First-principles data

- NaNd2OsO6 [P21/c]: r²SCAN electron effective mass along the b axis 1.7 m_0, electron effective mass at 5° from the normal to the ab plane 13 m_0
- PaS2Cl [Cmcm]: r²SCAN+rVV10 electron mass parallel to the a-axis 4.0 m_0, electron effective mass me* along the c direction 6.3 m_0, electron effective mass along the b axis 30 m_0
- AgCuV2O6 [C2/c]: r²SCAN electron effective mass at 10° from the normal to the ab plane 1.7 m_0, electron effective mass along the b axis 3.6 m_0, electron effective mass in a direction tilted 10 degrees from the a axis 3.8 m_0
- Sr7H12At2 [P-6]: r²SCAN effective mass of electrons in the (001) plane 2.4 m_0, electron effective mass me* along the c direction 1.8 m_0
- CsNI [C2/m]: r²SCAN+rVV10 electron effective mass me* along the c direction 2.7 m_0, electron effective mass along the b axis 3.8 m_0
- Rb4TlY3O8 [R-3m]: r²SCAN effective mass of electrons in the (001) plane 0.34 m_0, electron effective mass me* along the c direction 0.61 m_0
- In6MoO12 [R-3]: r²SCAN effective mass of electrons in the (001) plane 5.4 m_0, electron effective mass me* along the c direction 3.5 m_0
- AgFe2F8 [C2/m]: r²SCAN+U electron mass parallel to the a-axis 2.7 m_0, electron effective mass along the b axis 5.8 m_0
- Na2MnSnS4 [C2]: r²SCAN+rVV10 electron mass in a direction 10° away from the perpendicular to the b–c plane 0.47 m_0, electron effective mass along the b axis 0.54 m_0, conduction-band effective mass at 10° from the c axis 0.66 m_0
- C17H16N2O [P1]: r²SCAN+rVV10 effective mass of electrons at an angle of 4° to the crystallographic b axis 1.8 m_0, electron effective mass in a direction tilted 3 degrees from the a axis 2.1 m_0, electron effective mass at 3° from the normal to the ab plane 9.2 m_0
- ordered Hg0.75Cd0.25Cl2 [R-3m]: r²SCAN+rVV10 effective mass of electrons in the (001) plane 0.39 m_0, electron effective mass me* along the c direction 0.41 m_0
- RaBe2Si2O7 [Pmn2_1]: r²SCAN electron mass parallel to the a-axis 0.41 m_0, electron effective mass me* along the c direction 0.41 m_0, electron effective mass along the b axis 0.42 m_0
- Tl2CaUSe4 [P2/m]: r²SCAN+rVV10 me* at 14° from [10−1] 0.80 m_0, electron effective mass along the b axis 2.0 m_0, me* at 8° from [101] 7.4 m_0
- C8H6S2 [P2_1/c]: r²SCAN+rVV10 electron effective mass along the b axis 1.2 m_0, conduction-band effective mass at 2° from the c axis 7.8 m_0, electron mass in a direction 2° away from the perpendicular to the b–c plane 27 m_0
- monoclinic double perovskite Sr2LuTaO6: r²SCAN electron effective mass at 4° from the normal to the ab plane 0.80 m_0, electron effective mass along the b axis 0.95 m_0, electron effective mass in a direction tilted 4 degrees from the a axis 1.0 m_0
- double perovskite LiLa2RuO6: r²SCAN me* at 24° from [101] 1.9 m_0, electron effective mass along the b axis 4.0 m_0, me* at 11° from [10−1] 5.2 m_0
- FeAu3O6 [C2/m]: r²SCAN+U me* at 16° from [101] 0.49 m_0, electron effective mass along the b axis 4.4 m_0, me* at 24° from [10−1] 5.1 m_0
- Sr2AlSiP [P2_1/m]: r²SCAN+rVV10 electron effective mass along the b axis 0.34 m_0, me* at 16° from [101] 0.42 m_0, me* at 3° from [10−1] 1.5 m_0
- K3Nb3O6(BO3)2 [P-62m]: r²SCAN effective mass of electrons in the (001) plane 0.92 m_0, electron effective mass me* along the c direction 0.39 m_0
- SrGaSnH [P3m1]: r²SCAN effective mass of electrons in the (001) plane 0.17 m_0, electron effective mass me* along the c direction 1.2 m_0
- Ag5Br2F5 [P-1]: r²SCAN conduction-band effective mass at 10° from the c axis 1.3 m_0, me* at 13° from [110] 4.8 m_0, electron mass in a direction 20° away from the perpendicular to the b–c plane 23 m_0
- K3Sr(PO4)2 [C2/m]: r²SCAN me* at 21° from [101] 12 m_0
- Nd4B4O11F2 [C2/c]: r²SCAN electron mass in a direction 22° away from the perpendicular to the b–c plane 1.8 m_0, electron effective mass along the b axis 4.6 m_0, conduction-band effective mass at 22° from the c axis 4.8 m_0
- YMgO(BO3) [Pnma]: r²SCAN electron effective mass along the b axis 0.39 m_0, electron effective mass me* along the c direction 0.62 m_0, electron mass parallel to the a-axis 1.1 m_0